Simulation summary

r2SCAN run on AgO3Se in No. 11 finished: theoretical energy band gap = 0.92 eV
r2SCAN+rVV10 run on Mo4S3SeTe4 in No. 156, +1.5% (0001) biaxial strain finished: theoretical energy band gap = 0.00 eV